Simulation summary

Within r²SCAN, a neutral Si vacancy in LaRh2ZnSi [P4/nmm] (30-atom cell, from the pure elements) is found to have a formation energy E_f of 3.59 eV.
Within HSEsol, a (010) film of TlF (film thickness ~9 Å) is found to have a VBM depth below vacuum of 6.04 eV.
Within r²SCAN, In₄BiP₃ [Imma, No. 74] is found to have a mass density of 5.251 g/cm3, an average distance from each atom to its closest neighbor of 2.600 Å, a unit-cell parameter a of 8.648 Å, a lattice parameter b of 10.35 Å, a c lattice constant of 10.76 Å and an average nearest-neighbor distance around Bi (CN = 4) of 2.830 Å.
Within vdW-DF2, Sn₃Se₄(001) surface [C2/m, No. 12] (12.4 Å thick) is found to have an E_vac − E_F of 5.00 eV.
Within GGA-PBEsol, the (100) surface of LaNiAs2 [P4/nmm] (9.9 Å film) is found to have an E_vac − E_F of 3.78 eV.
C substituting for As (site 3 of 4) in Ga4Al3As4Sb3 [P1] (1 in 8) was studied in r²SCAN, where its unit-cell parameter a equals 4.037 Å, its lattice parameter b equals 9.220 Å, its c lattice constant equals 10.11 Å, its average distance from the dopant site to its 4 nearest neighbors equals 2.040 Å and its change in average atomic volume equals -4.476 %.
Within GGA-PBEsol, NbCrPt₆ [P4/mmm, No. 123] is found to have an electronic density of states near the Fermi level (within about 0.4 eV) of 0.792 states/eV per atom, a DOS spin polarization near E_F of 55.05 % and a maximum atom-resolved spin moment of 3.211 Bohr magnetons.
Sr₄CaZn [P4/mmm, No. 123] was studied in r²SCAN, where its electronic density of states near the Fermi level (within about 0.4 eV) equals 1.058 states/eV per atom, its isotropic shear modulus μ (Hill approximation) equals 8.64 GPa, its modulus of elasticity (Hill average) equals 21.90 GPa, its elastic stiffness coefficient c11 equals 29.97 GPa, its elastic stiffness coefficient c12 equals 5.61 GPa and its elastic stiffness coefficient c13 equals 11.59 GPa.
BaPd₅Ga₂(100) surface [Immm, No. 71] (9.9 Å thick) was studied in HSEsol, where its theoretical electronic band gap equals 0.00 eV.
Within optPBE-vdW, Al incorporated on the Sn sublattice (next to 2 Ag, 6 Cu and 4 Ni) in Ni₄AgCu₄Sn₃ [Cm, No. 8] (site fraction 1/9) is found to have an electronic density of states near the Fermi level (within about 0.4 eV) of 0.523 states/eV per atom.
Within HSE, Hf₂Rh₆C [Fm3̄m, No. 225] is found to have an electronic density of states near the Fermi level (within about 0.2 eV) of 0.531 states/eV per atom.
Within r²SCAN, Mn3CdGe2 [P6/mmm] is found to have a cell volume per atom of 17.4 Å3/atom.
FeInGaSe4 [I-4] was studied in HSE, where its maximum atom-resolved spin moment equals 3.486 Bohr magnetons.
A neutral Pt vacancy defect (site 2 of 3) in Mg₂Pt₅Sb [Pbam, No. 55] (32-atom supercell, elemental reference states) was studied in BEEF-vdW (remark: doubtful: it includes the strain energy of another functional's geometry), where its formation energy E_f equals 0.89 eV.
Within HISS+SOC, Li₂SeI₆ [R3̄, No. 148] is found to have a theoretical lowest direct bandgap of 2.465 eV.
Within HSE, a neutral Ge-on-W antisite in TaWGe₂Si₂ [P4/mmm, No. 123] (24-atom supercell, elemental reference states) (remark: doubtful: it includes the strain energy of another functional's geometry) is found to have a formation energy E_f of 4.57 eV.